## RhSi (rhodium silicide) (Pnma, no. 62), sodium substituting for silicon
PBEsol on r2SCAN geometries results
remark: not checked against measurements
solution energy of Na relative to bulk Na and bulk Si: 3.60 eV

## Mo$_{2}$C (dimolybdenum carbide) (Pbcn, no. 60), antimony substituting for carbon
PBEsol on r2SCAN geometries results
remark: not checked against measurements
dissolution energy of Sb with bulk Sb and diamond as reference states: 7.22 eV

## NbSi$_{2}$ (niobium disilicide) (P6$_{2}$22, no. 180), chromium substituting for niobium
DFT-r2SCAN results
remark: not checked against measurements
solution energy of Cr relative to bulk Cr and bulk Nb: 1.58 eV

## TaC (tantalum carbide) (Fm$\bar{3}$m, no. 225), antimony interstitial defect
DFT-r2SCAN results
remark: not checked against measurements; it pushes an atom of C off its site
solution energy of Sb relative to bulk Sb: 13.36 eV

## ZrN (zirconium nitride) (Fm$\bar{3}$m, no. 225), osmium substituting for zirconium, rich limits set by the pure elements or spontaneous vacancies, ignoring other compounds
DFT-r2SCAN results
remark: not checked against measurements
solution energy of Os under Zr-rich conditions, relative to bulk Os: 5.64 eV
solution energy of Os under N-rich conditions, relative to bulk Os: 3.42 eV

## Pd$_{2}$Si (palladium silicide) (P$\bar{6}$2m, no. 189), beryllium substituting for silicon, the lowest of the inequivalent sites, rich limits set by the pure elements or spontaneous vacancies, ignoring other compounds
optB86b-vdW on r2SCAN geometries results
remark: not checked against measurements
solution energy of Be under Pd-rich conditions, relative to bulk Be: -1.30 eV
solution energy of Be under Si-rich conditions, relative to bulk Be: 0.72 eV

## IrAl intermetallic (Pm$\bar{3}$m, no. 221), scandium substituting for aluminum
optB86b-vdW on r2SCAN geometries results
remark: not checked against measurements
solution energy of Sc relative to bulk Sc and bulk Al: -0.36 eV

## RhAl (Pm-3m), Fe on Al's site, rich limits set by the pure elements or spontaneous vacancies, ignoring other compounds
optB86b-vdW on r2SCAN geometries results
remark: not checked against measurements
solution energy of Fe under Rh-rich conditions, relative to bulk Fe: -0.11 eV
solution energy of Fe under Al-rich conditions, relative to bulk Fe: 1.62 eV

## glassy TiSi$_{2}$O$_{6}$, one Kr atom, at one cell's lowest site, centred 2.73 Å from the nearest atom of the undisturbed glass, closest contact Kr to O 2.98 Å
r2SCAN+rVV10 results
remark: not checked against measurements; a learned potential made the glass; bonds of the glass change; counted from a lower form of the glass
solution energy E$_{sol}$ (gas-phase reference, negative = bound): 0.12 eV
zero-point energy correction to the solution energy: 0.02 eV

## NiSi (nickel monosilicide) (Pnma, no. 62), bismuth substituting for nickel, rich limits set by the pure elements or spontaneous vacancies, ignoring other compounds
optB86b-vdW on r2SCAN geometries results
remark: not checked against measurements
solution energy of Bi under Ni-rich conditions, relative to bulk Bi: 6.11 eV
solution energy of Bi under Si-rich conditions, relative to bulk Bi: 5.12 eV

## Hf (hafnium) (P6$_{3}$/mmc, no. 194), silver on a lattice site
RPBE on r2SCAN geometries results
remark: not checked against measurements
solution energy of Ag relative to bulk Ag: 0.33 eV

## tantalum nitride (Ta$_{4}$N$_{3}$) (I4/mmm, no. 139), iron substituting for nitrogen, vacancy-ordered rock-salt structure, the lowest of the inequivalent sites
RPBE on r2SCAN geometries results
remark: not checked against measurements
defect formation energy of dissolved Fe, chemical potentials set by bulk Fe and N$_{2}$: 4.92 eV

## Nb$_{2}$N (diniobium nitride) (P$\bar{3}$1m, no. 162), lanthanum substituting for niobium, rich limits set by the pure elements or spontaneous vacancies, ignoring other compounds
PBEsol on r2SCAN geometries results
remark: not checked against measurements
solution energy of La under Nb-rich conditions, relative to bulk La: 2.71 eV
solution energy of La under N-rich conditions, relative to bulk La: 1.10 eV

## excess Ni atom in non-crystalline Si$_{2}$N$_{2}$O, charge +1, Fermi level at mid-gap, mean over cells' lowest sites
HSE06 on r2SCAN geometries results
remark: not checked against measurements; a learned potential made the glass; the guest binds to a flaw of the glass in some cells
E$_{sol}$ vs. isolated Ni atom: -2.17 eV

## TiTaN2 (I41/amd), Rh on N's site, an ordered alloy
RPBE on r2SCAN geometries results
remark: not checked against measurements
defect formation energy of dissolved Rh, chemical potentials set by bulk Rh and N$_{2}$: 5.08 eV

## titanium aluminum nitride (TiAlN$_{2}$) (I4$_{1}$/amd, no. 141), one I atom captured by the Al monovacancy, I next to 6 N and 1 Ti, one Ti atom moved from its own site to a site of Al, including the vacancy's formation, I taken from I2 gas, removed Al referred to the pure element
RPBE on rescaled r2SCAN geometries results
remark: not checked against measurements
solution energy without ZPE correction: 10.63 eV
ZPE-corrected solution energy (ZPE from r2SCAN): 10.66 eV